{"compound": "Ru (0001), bare", "system": "reaction Ti(NMe2)4 → C8H23N4Ti* + H* (by C-H scission; Ti(NMe2)4 = tetrakis(dimethylamido)titanium) at a full inhibitor layer of bis(dimethylamino)dimethylsilane (bound by SiMe2(NMe2)2 → SiC6H17N2* + ½ H2; 1.9 per nm²), 1.57 nm² cell", "method": "r2SCAN+rVV10", "remark": "the inhibitors move aside, over an unknown barrier", "reacting C-H distance at the transition state [Å]": 1.74, "reacting H-Ru distance at the transition state [Å]": 2.13, "reacting C-Ru distance at the transition state [Å]": 2.64}
{"compound": "substitutional Sb at the Zr site 4.6 Å below the Si-terminated ZrSi2(021) surface", "system": "axes c < a < b", "method": "RPBE on rescaled rev-vdW-DF2 geometries", "remark": "the same calculation in rev-vdW-DF2 missed its lab check on pure metals; metastable, as a structure with a displaced host atom lies lower", "substitution energy (Sb taken from gaseous SbH3 minus 3/2 H2, Zr returned to solid Zr) [eV]": 3.79}